Simulation summary

| formula | space group | theory | result |
|---|---|---|---|
| KLi2TlF6 | R3 | r²SCAN | NN Li–F separation 1.89 Å; NN Tl–F separation 2.16 Å; NN K–F separation 2.54 Å |
| C27H29NO6S | P1 | r²SCAN+rVV10 | NN H–N separation 1.02 Å; NN C–H separation 1.08 Å; nearest-neighbour spacing d(C–C) 1.39 Å; NN C–O separation 1.40 Å; NN O–S separation 1.45 Å |
| ScFeRu4Ga2 | P4/mmm | r²SCAN | NN Fe–Ru separation 2.57 Å; NN Ru–Ga separation 2.57 Å; NN Sc–Ru separation 2.69 Å |
| SrRh | P63/mmc | r²SCAN | nearest-neighbour spacing d(Rh–Rh) 2.42 Å; NN Sr–Rh separation 3.19 Å |
| ZrCuAl | P-62m | r²SCAN | NN Cu–Al separation 2.53 Å; NN Zr–Cu separation 2.74 Å |
| V4MoSn | P4/mmm | r²SCAN | nearest-neighbour spacing d(V–V) 2.61 Å; NN V–Mo separation 2.69 Å; NN V–Sn separation 2.83 Å |
| C18H6Ca3O12 | R-3 | r²SCAN+rVV10 | NN H–C separation 1.08 Å; NN C–O separation 1.25 Å; nearest-neighbour spacing d(C–C) 1.39 Å; NN Ca–O separation 2.24 Å |
| MnPtZn2 | I4/mmm | r²SCAN | NN Mn–Zn separation 2.71 Å; NN Pt–Zn separation 2.71 Å |
| Cs3AuGe4 | Pmmn | r²SCAN | nearest-neighbour spacing d(Ge–Ge) 2.54 Å; NN Au–Ge separation 2.62 Å; NN Cs–Au separation 3.61 Å |
| Ba8Si6Bi | Pbcn | r²SCAN | nearest-neighbour spacing d(Si–Si) 2.38 Å; NN Ba–Si separation 3.26 Å; NN Ba–Bi separation 3.64 Å |
| La7Bi2SbN2 | I4/mmm | r²SCAN+rVV10 | NN La–N separation 2.41 Å; NN La–Bi separation 3.42 Å; NN La–Sb separation 3.46 Å |
| LaAuS2 | Pc | r²SCAN+rVV10 | NN Au–S separation 2.29 Å; NN La–S separation 2.84 Å |
| MgRh4Se8 | F-43m | r²SCAN | NN Rh–Se separation 2.47 Å; NN Mg–Se separation 2.53 Å |
| Na2As3 | Fmmm | r²SCAN | nearest-neighbour spacing d(As–As) 2.40 Å; NN Na–As separation 3.17 Å |
| La4Ag3Si | P4/mmm | r²SCAN | NN La–Si separation 3.16 Å; NN La–Ag separation 3.27 Å |
| NiPdAuSn | F-43m | r²SCAN | NN Ni–Au separation 2.73 Å; NN Ni–Sn separation 2.73 Å; NN Pd–Au separation 2.73 Å |
| CaCu2Al10 | Fmmm | r²SCAN | nearest-neighbour spacing d(Al–Al) 2.56 Å; NN Cu–Al separation 2.56 Å; NN Ca–Al separation 3.24 Å |
| BaCdPuO5 | C2/c | r²SCAN | NN Pu–O separation 1.95 Å; NN Cd–O separation 2.13 Å; NN Ba–O separation 2.71 Å |
| Fe4ZnGa11 | P2/m | r²SCAN | NN Fe–Ga separation 2.33 Å; NN Fe–Zn separation 2.44 Å |
| Au2SbTe | R-3m | r²SCAN | NN Au–Sb separation 2.84 Å; NN Au–Te separation 2.90 Å |
| Rb2Ce2PuS6 | C2/m | r²SCAN+rVV10 | NN Pu–S separation 2.77 Å; NN Ce–S separation 2.79 Å; NN Rb–S separation 3.36 Å |
| CsSbTe2 | P21/c | r²SCAN+rVV10 | NN Sb–Te separation 2.78 Å; NN Cs–Te separation 3.84 Å |
| C10H6N4O4 | P21/c | r²SCAN+rVV10 | NN C–H separation 1.08 Å; NN O–N separation 1.22 Å; NN C–N separation 1.33 Å |
| Ni3AlB | P63/mmc | r²SCAN | NN Ni–B separation 1.98 Å; NN Ni–Al separation 2.48 Å |